BEEF-vdW gives Fe2AlGe (Fmm2) (spins alternating (010) planes) an electronic density of states near the Fermi level (within about 0.4 eV) of 0.907 states/eV per atom and a maximum spin magnetic moment on a single atom of 0.000 μ_B.
LDA gives Ga₅AlN₂As₄ (Cm) (under uniaxial strain of -1.5% in the [001] direction) (remark: doubtful: the average over energy may be far from the value at the Fermi level itself, and can even change the other way) an electronic density of states near the Fermi level (within about 0.4 eV) of 0.037 states/eV per atom.
rMS-RPBEl gives Ag₂PdAuSn₂ (P4/nmm) (same cell size and shape as Cu₂PdAuSn₂) an electronic density of states near the Fermi level (within about 0.4 eV) of 0.305 states/eV per atom.
GGA-PBEsol gives Fe2Ti3O8 (C2/m) an electronic density of states near the Fermi level (within about 0.4 eV) of 0.486 states/eV per atom, a spin polarization ratio near the Fermi energy of -96.46 % and a maximum spin magnetic moment on a single atom of 3.565 μ_B.
GGA-PBEsol predicts that Ti₃Co₈Al (P3m1) has an electronic density of states near the Fermi level (within about 0.4 eV) of 1.273 states/eV per atom, a spin polarization ratio near the Fermi energy of -13.17 % and a maximum spin magnetic moment on a single atom of 0.539 μ_B.
GGA-PBEsol gives NbW4Si3C8 (P3m1) an electronic density of states near the Fermi level (within about 0.4 eV) of 0.461 states/eV per atom.
vdW-DF2 predicts that Cr₂ZrS₄ (C2/m) (antiferromagnetic order between adjacent (100) planes) has an electronic density of states near the Fermi level (within about 0.4 eV) of 0.667 states/eV per atom and a maximum spin magnetic moment on a single atom of 2.774 μ_B.
r²SCAN gives Rh₂AlInO₈ (P1̄) an electronic density of states near the Fermi level (within about 0.4 eV) of 0.557 states/eV per atom.
HSE predicts that Co₃PdPt₂ (Amm2) (non-spin-polarized) has an electronic density of states near the Fermi level (within about 0.4 eV) of 0.777 states/eV per atom.
LDA gives NbWS₂Se₂ (Pm) an electronic density of states near the Fermi level (within about 0.4 eV) of 0.383 states/eV per atom.
r²SCAN predicts that Bi₂Ir₂O₇ (Fd3̄m) (under uniaxial strain of +1.6% in the [111] direction) has an electronic density of states near the Fermi level (within about 0.4 eV) of 0.337 states/eV per atom, a strain energy of 2.196 meV atom⁻¹ and a σ (uniaxial, tension positive) of 3.738 GPa.
r²SCAN gives CaPdGa (P2₁/c) (+1% isotropic strain within the (100) plane) an electronic density of states near the Fermi level (within about 0.4 eV) of 0.384 states/eV per atom, a strain energy of 1.009 meV atom⁻¹ and an average of the two in-plane principal stresses (tension taken as positive) of 0.751 GPa.